Calculated properties

CCSD(T)//ωB97X-D3(BJ) gives electron-attachment-induced NO loss from gas-phase Co(CO)₃(NO) giving Co(CO)₃⁻ (remark: not checked against measurements; some of this molecule's thresholds have a large triples correction) a thermochemical threshold energy at 0 K of 0.05 eV.

CCSD(T)//ωB97X-D3(BJ) predicts that the gas-phase ion-pair formation e⁻ + Sn(iPr)(NMe2) → Sn(iPr)⁻ + NMe2⁺ (rearranged) + e⁻ (remark: not checked against measurements) has a thermochemical threshold energy at 0 K of 7.51 eV.

r2SCAN-D4//ωB97X-D3(BJ) predicts that formation of rearranged Co(SiH₃)(CO)₃⁺ from Co(SiH₃)(CO)₄ by electron impact in the gas phase (other products: CO + 2e⁻) (remark: not checked against measurements; the double hybrid and the other functionals disagree) has a thermochemical threshold energy at 0 K of 9.73 eV.

CCSD(T)//ωB97X-D3(BJ) predicts that the gas-phase dissociative ionization e⁻ + Y(vinyl)3 → Y(vinyl)2 + C2H3⁺ + 2 e⁻ (remark: not checked against measurements) has a thermochemical threshold energy at 0 K of 12.17 eV.

CCSD(T)//ωB97X-D3(BJ) predicts that the gas-phase dissociative electron attachment e⁻ + SnMe3(NCO) → SnMe2(NCO) + CH3⁻ (remark: not checked against measurements) has a thermochemical threshold energy at 0 K of 2.95 eV.

r2SCAN-D4//ωB97X-D3(BJ) predicts that the gas-phase ion-pair formation e⁻ + Zr(NHtBu)(OMe)3 → Zr(NHtBu)(OMe)2⁺ (rearranged) + OCH3⁻ + e⁻ (remark: not checked against measurements) has a thermochemical threshold energy at 0 K of 8.76 eV.

CCSD(T)//ωB97X-D3(BJ) predicts that the gas-phase EI fragmentation pathway Ta(SH)₅ + e⁻ → [Ta(SH)₄]⁺ + SH + 2e⁻ (remark: not checked against measurements) has a thermochemical threshold energy at 0 K of 9.40 eV.

B2GP-PLYP-D3(BJ)//ωB97X-D3(BJ) gives the gas-phase dissociative ionization e⁻ + Hf(allyl)(NMe2)3 → Hf(allyl)(NMe2)2⁺ + NMe2 + 2 e⁻ (remark: not checked against measurements) a thermochemical threshold energy at 0 K of 8.97 eV.